Ti2N [P42/mnm, tetragonal], mode I cleavage on (100), anti-rutile-type structure, cut between atomic planes 0.46 Å apart, with Ti outermost on both sides by DFT (r2SCAN) (remark: r2SCAN probably overstates the clean faces' magnetism) → cohesive stress at a rigid separation of 0.15 Å 19.2 GPa, cohesive stress at a rigid separation of 0.3 Å 30.8 GPa, cohesive stress at a rigid separation of 0.45 Å 36.2 GPa, cohesive stress at a rigid separation of 0.6 Å 37.4 GPa, cohesive stress at a rigid separation of 0.8 Å 35.3 GPa, cohesive stress at a rigid separation of 1.05 Å 28.3 GPa
Rh [Fm-3m, cubic], decohesion at a (111) layer of ruthenium atoms substituting for rhodium, 4.0 Ru per nm² or 1 per 4 primitive cells of the plane, neutral cell, cut between atomic planes 2.19 Å apart by DFT (r2SCAN) (remark: may be of another magnetic state; r2SCAN probably overstates the clean faces' magnetism) → cohesive stress at a rigid separation of 0.25 Å 30.7 GPa, cohesive stress at a rigid separation of 0.45 Å 36.0 GPa, cohesive stress at a rigid separation of 0.65 Å 34.0 GPa, cohesive stress at a rigid separation of 0.9 Å 27.8 GPa, cohesive stress at a rigid separation of 1.4 Å 15.6 GPa, cohesive stress at a rigid separation of 2.2 Å 5.06 GPa